First-principles data

We ran BEEF-vdW on a gold atom occupying a nickel lattice site (4-fold site) in Ni5B3 in Fmmm (1 in every 20 substituted) (remark: doubtful: it includes the strain energy of another functional's geometry) and found that its ΔE_sub is 2.8 eV. When Zn substituting for Ga (site 3 of 3) in InGa5As6 in P-4m2 (1 in 20) is calculated with DFT-HSE06, the ΔE_sub is 0.9 eV. When a phosphorus atom occupying a nitrogen lattice site (site 2 of 8) in In3GaAl4N8 in P3m1 (1 in every 32 substituted) is calculated with MACE-MPA-0 (machine-learned potential), the ΔE_sub is 1.1 eV. When a bismuth atom occupying a selenium lattice site in Ba3In2O5Se in P4/mmm (1 in every 4 substituted) is calculated with DFT-r2SCAN, the ΔE_sub is 3.3 eV. When a sulfur atom occupying an oxygen lattice site (5-fold site) in orthorhombic SrSnO3 in Pnma (1 in every 24 substituted) is calculated with DFT-PBEsol, the ΔE_sub is 3.7 eV. When a tin atom occupying a zirconium lattice site (next to 3 S and 3 Se) in a sheet of Zr2TiS3Se3 (1 in every 6 substituted) is calculated with DFT-r2SCAN, the ΔE_sub is 4.1 eV. We ran DFT-r2SCAN on a gallium atom occupying a tin lattice site in SnGeSi4 in P-3m1 (1 in every 6 substituted) and found that its ΔE_sub is -0.6 eV. We ran PBEsol+D3(BJ) on Pb substituting for Sn (site 2 of 2) in SnGeO4 in Pmmm (1 in 6) (remark: doubtful: it includes the strain energy of another functional's geometry) and found that its ΔE_sub is 3.3 eV.